WC predicts that KAgSbCl₆ (space group C2, monoclinic) (cell parameters taken from KAgBiCl₆) (remark: doubtful: the average over energy may be far from the value at the Fermi level itself, and can even change the other way) has a N(E) within ~0.2 eV of E_F of 0.616 states/eV per atom.

PBEsol gives Tl₄SbBi₃ (space group P4̄3m, cubic) a N(E) within ~0.2 eV of E_F of 0.187 states/eV per atom.